Calculated properties

Calculations on NaAgSiF₆ [No. 149] with r²SCAN yield a calculated smallest direct gap of 3.61 eV.

Calculations on NiCoSnF6 [P312] with r2SCAN+U yield a ratio of bulk modulus to shear modulus of 3.33, a speed of longitudinal sound waves of 4.89 km/s, a S-wave velocity VS of 2.26 km/s, a Debye sound velocity vD of 2.55 km/s, a ΘD of 315 K and a κ_min of 0.90 W m-1 K-1.

With r²SCAN, we obtain for Li₆PoO₆ [No. 166] a calculated lowest direct bandgap including spin-orbit interaction of 2.08 eV.

With r²SCAN, we obtain for the Y-Ni-Pt-Al compound Y₂NiPt₄Al₃ [No. 115] a mean atomic volume of 17.7 Å^3/atom.

With r2SCAN+U, we obtain for Sr3FeSb2O9 [C2/m] a ρλ along the worst axis of 680 ×10⁻¹⁶ Ω m².

With r²SCAN, we obtain for the Y-Cu-Al compound YCuAl₁₁ [No. 12] a reflectance at 450 nm of 80 %, a reflectance at 550 nm of 80 %, a reflectance at 633 nm of 81 % and a reflectance at 650 nm of 81 %.

With r²SCAN, we obtain for Ba3InGe [Fmmm] a mean atomic volume of 39.3 Å^3/atom.

With r2SCAN+rVV10, we obtain for C20H14BN [P21] a b-axis electron effective mass of 6.6 m_0 and an electron mass 2° off the a-axis of 6.7 m_0.

With r2SCAN+rVV10, we obtain for Sb(SeO₃)F [No. 11] an electron DOS effective mass of 2.2 m_0, an effective density of states at the conduction band edge at 300 K of 8.1e+19 cm^-3, an energy separation to the next conduction band of 0.09 eV, a hole effective mass of 1.2 m_0, a hole DOS mass mdh of 3.2 m_0 and an effective DOS Nv (T = 300 K) of 1.5e+20 cm^-3.

Calculations on La₂AgSe (lanthanum silver selenide) [No. 63] with r2SCAN+rVV10 yield a real relative permittivity (n² − k²) at 633 nm of -2.2 and an imaginary part of the dielectric function at 633 nm of 6.5.

Calculations on Zr₅AgGe₃ (zirconium silver germanide) [No. 193] with r²SCAN yield a real relative permittivity (n² − k²) at 633 nm of 3.3 and an imaginary part of the dielectric function at 633 nm of 20.

Calculations on Li₂MnUSe₄ (lithium manganese uranium selenide) [No. 10] with r²SCAN yield a magnetic moment on the manganese atom of 4.45 μB and a magnetic moment on the uranium atom of 2.05 μB.